DFT results

KNa5O2S in Cm, No. 8 by DFT-LDA → energy of mixing from K6O2S and Na6O2S in the P-31m structure -5.717 meV/atom